Simulation summary

Li2SO4 in Cmcm, neutral Li vacancy (4-fold site), 42-atom cell, from the pure elements by r2SCAN+rVV10 (remark: doubtful: it includes the strain energy of another functional's geometry) → formation energy 5.56 eV
TeS in #19, S_Te⁰ defect (site 1 of 2), 32-atom cell, S-rich by LDA (remark: doubtful: it includes the strain energy of another functional's geometry) → formation energy 0.12 eV
TaWCr2 in #123, N_i⁰ defect, 32-atom cell, from the pure elements by r2SCAN → formation energy -1.13 eV
ZrCu4Zn in F-43m, neutral Cu-on-Zr antisite, 24-atom cell, from the pure elements by PET-OMat-S (machine-learned potential) → formation energy 1.60 eV
AgCu2 in #139, V_Ag⁰ defect, 27-atom cell, Cu-rich by HSE06 (remark: doubtful: it includes the strain energy of another functional's geometry) → formation energy 0.94 eV
HfZr3Ta2N6 in Cm, neutral Hf-on-Ta antisite (site 1 of 2), 36-atom cell, from the pure elements by PBEsol → formation energy -1.19 eV
MgSc3N in #1, V_Sc⁰ defect (site 1 of 6), 30-atom cell, from the pure elements by WC (remark: doubtful: it includes the strain energy of another functional's geometry) → formation energy 3.33 eV
In3Al2AsSb4 in #5, V_In⁰ defect (next to 4 Sb), 30-atom cell, from the pure elements by PBEsol → formation energy 2.40 eV
CsGaP in #71, V_Cs⁰ defect, 30-atom cell, from the pure elements by PBEsol → formation energy 1.84 eV
In3Al3P2As4 in P3m1, neutral In-on-Al antisite (next to 4 P), 48-atom cell, from the pure elements by SevenNet-l3i5 (machine-learned potential) → formation energy 0.47 eV
Zr2AuAl3 in #166, Al_Au⁰ defect, 48-atom cell, from the pure elements by PBEsol → formation energy 0.53 eV
Zr3Pd4Sb4 in #121, Sb_i⁰ defect, 33-atom cell, from the pure elements by SevenNet-0 (machine-learned potential) → formation energy 0.22 eV
BiIn2SbTe6, neutral In-on-Te antisite (site 4 of 6) in a sheet, 20-atom cell, from the pure elements by PBEsol → formation energy 1.49 eV
V2Se3 in #12, Vac_V⁰ defect (7-fold site), 30-atom cell, V-rich by PET-OMat-S (machine-learned potential) (remark: doubtful: it includes the strain energy of another functional's geometry) → formation energy 2.34 eV
BaSr3Zr4O12 in #6, V_O⁰ defect (site 1 of 8), 40-atom cell, from the pure elements by GAM (remark: doubtful: it includes the strain energy of another functional's geometry) → formation energy 6.11 eV
BaMg2AgSi in #107, V_Ag⁰ defect, 25-atom cell, from the pure elements by PBEsol → formation energy 1.04 eV
Ba2Sr2Cu in #123, Sr_i⁰ defect, 30-atom cell, from the pure elements by MACE-MPA-0 (machine-learned potential) (remark: doubtful: the cell, or its vacuum, may be too small for this result) → formation energy 0.06 eV
Ca3CrN3 in #63, V_Ca⁰ defect (site 1 of 2), 28-atom cell, from the pure elements by r2SCAN+rVV10 (remark: doubtful: it includes the strain energy of another functional's geometry) → formation energy 1.98 eV
LaCo2Zn5 in #71, V_La⁰ defect, 32-atom cell, from the pure elements by HSE06 (remark: doubtful: it includes the strain energy of another functional's geometry) → formation energy 4.54 eV
GeSiC in #8, V_Si⁰ defect (next to 2 C), 36-atom cell, from the pure elements by r2SCAN+SOC (remark: doubtful: it includes the strain energy of another functional's geometry) → formation energy 2.53 eV
Pd2NiTe6 in #162, V_Te⁰ defect, 27-atom cell, from the pure elements by r2SCAN+SOC → formation energy 1.17 eV
Nb2In in #139, In_Nb⁰ defect, 27-atom cell, Nb-rich by HSE06 (remark: doubtful: it includes the strain energy of another functional's geometry) → formation energy 0.64 eV
TaAu2Cu in P4/mmm, neutral Ta-on-Cu antisite, 32-atom cell, from the pure elements by r2SCAN → formation energy 1.22 eV
RbMg4P2As in #123, V_Rb⁰ defect, 32-atom cell, from the pure elements by LDA (remark: doubtful: it includes the strain energy of another functional's geometry) → formation energy 3.08 eV
LiScAs2O7 in #5, H_i⁰ defect, 33-atom cell, from the pure elements by r2SCAN+D3(BJ) (remark: doubtful: it includes the strain energy of another functional's geometry) → formation energy 0.96 eV
Ba3Pt7Cu2 in #166, V_Pt⁰ defect (7-fold site), 36-atom cell, from the pure elements by r2SCAN+SOC (remark: doubtful: it includes the strain energy of another functional's geometry) → formation energy 1.69 eV
WRuCo2 in P4/mmm, neutral Ru vacancy, 32-atom cell, from the pure elements by PBEsol → formation energy 2.38 eV
Lu2AlNbO7 in Cm, neutral O vacancy (site 4 of 5), 33-atom cell, from the pure elements by vdW-DF2 (remark: doubtful: it includes the strain energy of another functional's geometry) → formation energy 6.11 eV
Fe2ZrO5 in Cmcm, neutral O vacancy (next to 3 Fe and 1 Zr), 48-atom cell, from the pure elements by HSE06 (remark: doubtful: it includes the strain energy of another functional's geometry) → formation energy 3.81 eV
CaSc4Se5 in #12, V_Se⁰ defect (next to 6 Sc), 30-atom cell, from the pure elements by HSE06 (remark: doubtful: it includes the strain energy of another functional's geometry) → formation energy 4.10 eV
Nb7Ir6 in #166, V_Nb⁰ defect (8-fold site), 52-atom cell, Ir-rich by r2SCAN → formation energy 2.30 eV
Pb7S5Se2 in #166, V_S⁰ defect (site 3 of 3), 42-atom cell, from the pure elements by LDA (remark: doubtful: it includes the strain energy of another functional's geometry) → formation energy 2.53 eV